DFT results

* C dangling bond (backed by three Si, a C adatom over a second-layer C) with added Cl near the interface of SiO2 on the polar faces of 4H-SiC, 0.4 Å into the amorphous SiO2 from interface 1, the Si face (0001) of 4H-SiC against SiO2: HISS (remark: one site in one model; the site was built around H, so may be tight; a lower structure may be missing; not checked against measurements) chlorine binding energy (positive when bound, relative to the free atom) for a charge-conserving reaction at q = 0 2.85 eV, binding energy relative to an isolated Cl atom with the Fermi level at midgap of 4H-SiC (positive = bound) 1.85 eV, Eb vs. free Cl atom (EF = Ec of 4H-SiC, > 0 if bound) 2.85 eV
* vacant O site with Cl introduced at the defect near the boundary between HfO2 and (001)-oriented Si, 0.3 Å into amorphous HfO2 from interface 1, the upper Si(001) face against HfO2: HSE06 (remark: one site in one model; the defect moves or rebonds away from this site; includes a wider rearrangement of the stack; not checked against measurements) chlorine binding energy (positive when bound, relative to the free atom) for a charge-conserving reaction at q = +1 4.86 eV